Simulation summary

OH⁻ cleavage TS of the Y-O bond of the Y₂O₃ cluster model YCl₂(H₂O)-OY(OH)₂(H₂O) in aqueous solution, 3 further explicit waters, etchant at 1 mol/L, hydrolysis; at this point: Y-O breaks
functional: ωB97M-V/SMD//B3LYP-D4
Wiberg bond index of the Y–O bond to the leaving group: 0.08

TS2 for cleavage of the Y–O bond of the Y₂O₃ model cluster Y(OH)₂(H₂O)-OY(OH)₂(H₂O) by H₃PO₄ in water, 3 further explicit waters, etchant at 1 mol/L, a path on which the metal first binds the new group; at this point: Y-O forms and H transfer
functional: ωB97M-V/SMD//B3LYP-D4
Wiberg bond index of the Y–O bond to the leaving group: 0.24
intrinsic atomic orbital (IAO) charge on the Y center: 1.43 e
leaving-oxygen IAO charge: -0.73 e
Wiberg bond order of the Y–O bond being formed: 0.18